First-principles data

GeTe (germanium telluride) (R3m), polar rhombohedral structure, in tension along [10-10], other stresses relaxed; r2SCAN meta-GGA; lowest vibrational frequency of a small supercell strained 2.1% in tension (rigid translations removed, imaginary shown as negative): 1.40 THz
α-cristobalite SiO<sub>2</sub>(101) terminated by 4.9 non-geminal single silanol groups per nm², reaction Hf-O-H* + TiCl4 → Hf-O-TiCl3* + HCl (next cycle's ligand exchange; following O-H* + HfCl4 → O-HfCl3* + HCl and then O-HfCl3* + H2O → O-HfCl2(OH)* + HCl and then O-HfCl2(OH)* + H2O → O-HfCl(OH)2* + HCl and then O-HfCl(OH)2* + H2O → O-Hf(OH)3* + HCl; the grafted Hf is bonded to one O and one OH of the surface), slab model with a 1.63 nm² lateral cell; HSE06-D3(BJ)//r2SCAN+rVV10 (remark: not checked against measurements; other bonds change too); reaction energy from separated reactants to separated products: -0.27 eV; pre-desorption reaction energy, from separated reactants to adsorbed products: -0.53 eV; energy needed to release the adsorbed product into the gas phase: 0.26 eV
intermediate IM2 in the attack of H<sub>2</sub>SO<sub>4</sub> on Sn(OH)<sub>3</sub>-OSn(OH)<sub>3</sub> (a molecular model of SnO<sub>2</sub>) leading to Sn–O cleavage in water, 3 further explicit waters, etchant at 1 mol/L, its parts already together, a path on which the metal first binds the new group; at this point: with the bond whole and a new group other than water on the metal; ωB97M-V/SMD//B3LYP-D4; Wiberg bond index (WBI) for the Sn-O bond to the departing group: 0.14; IAO charge on the central Sn atom: 1.96 e; IAO charge on the leaving O: -0.69 e
a free-standing (110) film of 5 cation layers cut from polar orthorhombic (Pmn21) HfO2, indexed on a 3.4 × 5.1 × 3.8 Å cell, in-plane lattice relaxed, with areas as cut, bare; r2SCAN+rVV10 (remark: not checked against measurements; the film left that phase as it relaxed, and what it became depends on the search); mean Bader charge of the cations in cation layer 1, counted inward from the surface and averaged over the two faces: 2.67 e; mean Bader charge of the cations in cation layer 2, counted inward from the surface and averaged over the two faces: 2.68 e; mean Bader charge of the cations in cation layer 3, counted inward from the surface and averaged over the two faces: 2.67 e